Calculated properties

## monoclinic ordered Ga0.125Al0.875N (space group Cm), Mn-for-Ga substitution, an ordered alloy
r2SCAN meta-GGA results
Bader charge of the Mn atom (defect charge +2): 1.69 e
Bader charge of the Mn atom (defect charge +1): 1.63 e
Bader charge of the Mn atom (defect charge 0): 1.50 e
Bader charge of the Mn atom (defect charge -1): 1.28 e